crystal  symmetry  case  method  remark  average DOS within approximately ±0.4 eV of the Fermi level [states/eV per atom]
hexagonal AuBaCu  #187  Ag replacing Au (Ag_Au), sublattice concentration 1/8  DFT (r2SCAN)  doubtful  0.393